Calculated properties

Calculations on an In atom (neighbours O at 2.10, 2.13, 2.15, 2.17 and 2.21 Å; nearest metal In at 3.20 Å; 4.49 Å from the defect) at an O vacancy with one H 2.9 Å away (charge 0; as H on metal; the missing O was bonded to 3 In; the metals nearest to the vacant site are In at 2.1 Å, In at 2.5 Å, In at 2.6 Å, Ga at 2.7 Å and Ga at 3.1 Å) in amorphous multicomponent oxide with In, Ga and Zn cations in a mole ratio of 2:1:3 with HSE06 on r2SCAN geometries (remark: not checked against measurements; a learned potential made the glass; the structure isn't a minimum in HSE06; it may ionize in a larger cell; this method's Ga and In couplings were 30 to 70% too small in two measured radicals; the isotropic part lacks core polarization; this form is never the stable one in HSE06) yield an isotropic ¹¹⁵In hyperfine coupling of 137 MHz, a principal ¹¹⁵In hyperfine value (smallest in size) of 136 MHz, a principal ¹¹⁵In hyperfine value (middle in size) of 137 MHz and a principal ¹¹⁵In hyperfine value (largest in size) of 139 MHz.
With HSE06 on r2SCAN geometries, we obtain for an In atom (neighbours O at 2.09, 2.13, 2.17, 2.32 and 2.44 Å; H at 1.79 Å; nearest metal Ga at 2.98 Å; 1.79 Å from the defect) at an O vacancy holding one H (charge 0; as H on metal; the missing O was bonded to 2 In and 1 Ga; nearest metals Ga at 1.9 Å, In at 2.3 Å, Zn at 2.7 Å, In at 2.7 Å and In at 3.6 Å) in a-InGaZnO4 (cooling rate 270 K/ps) (remark: not checked against measurements; a learned potential made the glass; it may ionize in a larger cell; this method's Ga and In couplings were 30 to 70% too small in two measured radicals; the isotropic part lacks core polarization; this form is never the stable one in HSE06) an isotropic ¹¹⁵In hyperfine coupling of 51.5 MHz, a principal ¹¹⁵In hyperfine value (smallest in size) of 45.2 MHz, a principal ¹¹⁵In hyperfine value (middle in size) of 46.1 MHz and a principal ¹¹⁵In hyperfine value (largest in size) of 63.3 MHz.
Calculations on an In atom (neighbours O at 2.04, 2.05, 2.06 and 2.07 Å; nearest metal Zn at 3.10 Å; 4.34 Å from the defect) at an O vacancy with one H 2.7 Å away (charge 0; as H on metal; the missing O was bonded to 1 In and 3 Zn; the metals nearest to the vacant site are Zn at 1.9 Å, Zn at 2.0 Å, In at 2.2 Å, Zn at 2.2 Å and Zn at 3.1 Å) in amorphous multicomponent oxide with In, Ga and Zn cations in a mole ratio of 5:1:6 with HSE06 on r2SCAN geometries (remark: not checked against measurements; a learned potential made the glass; it may ionize in a larger cell; this method's Ga and In couplings were 30 to 70% too small in two measured radicals; the isotropic part lacks core polarization; this form is never the stable one in HSE06) yield an isotropic ¹¹⁵In hyperfine coupling of 258 MHz, a principal ¹¹⁵In hyperfine value (smallest in size) of 254 MHz, a principal ¹¹⁵In hyperfine value (middle in size) of 254 MHz and a principal ¹¹⁵In hyperfine value (largest in size) of 265 MHz.
Calculations on an In atom (neighbours O at 2.08, 2.21, 2.23, 2.24, 2.25 and 2.25 Å; nearest metal Zn at 3.08 Å; 5.99 Å from the defect) at an O vacancy holding one H (charge 0; as H on metal; the missing O was bonded to 1 In, 1 Ga and 2 Zn; nearest metals Ga at 1.9 Å, Zn at 2.0 Å, Zn at 2.3 Å, In at 2.8 Å and Ga at 3.6 Å) in amorphous multicomponent oxide with In, Ga and Zn cations in a mole ratio of 1:3:6 with DFT (r2SCAN) (remark: not checked against measurements; a learned potential made the glass; it may ionize in a larger cell; this method's Ga and In couplings were 30 to 70% too small in two measured radicals; the isotropic part lacks core polarization; this form is never the stable one in HSE06) yield an isotropic ¹¹⁵In hyperfine coupling of 56.0 MHz, a principal ¹¹⁵In hyperfine value (smallest in size) of 55.6 MHz, a principal ¹¹⁵In hyperfine value (middle in size) of 55.9 MHz and a principal ¹¹⁵In hyperfine value (largest in size) of 56.4 MHz.